compound & space group & case & theory & remark & result \\
\hline
Li6MnO4 & P4_2/nmc & - & r2SCAN+U & - & magnetic moment per atom 0.0 Bohr magnetons per atom \\
Mg4Sc5In3S16 & P1 & (001)-oriented surface & r2SCAN+rVV10 & - & γ_surf 0.8 J m-2 \\
Co15Ru15In2Al28 & P4/mmm & - & r²SCAN & - & magnetic moment per atom 0.0 Bohr magnetons per atom \\
Ta2Pd3Te5 & Pnma & (100)-oriented surface, slab: large & RPBE & - & ΔE_H (RPBE) 0.85 eV; E_ads of OOH (RPBE) 4.58 eV; RPBE-calculated ΔE_ads(H) − ΔE_ads(OOH) -3.74 eV \\
WBeSi10C12 & P-42m & - & HSE & - & calculated E_gap 2.3 eV \\
SnIrBr5 & P2_1 & indium atom occupying a tin lattice site & the study of a defect (r2SCAN+rVV10, along one configuration coordinate) & relaxed again to a volume 8% smaller than its try's & RT width of the acceptor PL band 0.19 eV \\
V2Ni2Pt & Immm & - & r²SCAN & - & atomic volume 12 Å3/atom \\
Bi10Ge4O23 & P1 & (311)-oriented surface & r²SCAN & - & γ_surf 0.7 J m-2 \\
WMoSe4 & P-6m2 & - & r2SCAN+rVV10 & - & ΔEf -0.7 eV atom⁻¹ \\
BaAg8S5 & P21/m & - & r2SCAN+rVV10 & - & magnetic moment per atom 0.0 Bohr magnetons per atom \\
LaPtIn2 & Cmcm & neutral vacant indium site & r²SCAN & - & net magnetic moment of the vacancy supercell relative to the pristine supercell 0.00 μ_B \\
Cs2Ac2Ta3NbO14 & P4mm & - & r²SCAN & - & ΔEf -3.2 eV atom⁻¹ \\
Rh2CoAl & Fm-3m & - & r²SCAN & - & magnetic moment per atom 0.8 Bohr magnetons per atom \\
BaTm2O4 & Cmcm & - & r²SCAN & - & atomic volume 15 Å3/atom \\
AlIrO4 & Cmmm & (010) surface & r²SCAN & - & work function Φ 6.5 eV \\
AgBiS2 (silver bismuth sulfide) & Fd-3m & (100)-oriented surface & the study of adsorption in HSE06+D4 (starting from r2SCAN+rVV10's structures) & - & ΔE_O* (HSE06+D4) 1.95 eV; ΔE_S* (HSE06+D4) 0.46 eV; difference in adsorption energies ΔE_ads(O) − ΔE_ads(S) from D4-corrected HSE06 1.49 eV \\